{"compound": "bare Ru(0001) versus AlN(0001), with NH2 on three in four of the top Al atoms and NH3 on the rest", "system": "initial uptake of bis(ethylcyclopentadienyl)ruthenium after the inhibitor 3-hexyne (100 Pa; a full layer wherever it stays), precursor at 10 Pa", "method": "transition-state theory on r2SCAN+rVV10 (no better than guessing on published processes)", "remark": "this method missed its lab check on sticking probabilities; first steps on ideal surfaces, not a film's selectivity; this approach missed its lab check on selectivity; uptake on AlN may be too low; uptake on Ru(0001) is rough", "base-10 logarithm of the uptake rate on Ru(0001) relative to AlN at 150 °C": 19.9, "base-10 logarithm of the uptake rate on Ru(0001) relative to AlN at 250 °C": 15.9, "base-10 logarithm of the uptake rate on Ru(0001) relative to AlN at 350 °C": 13.2}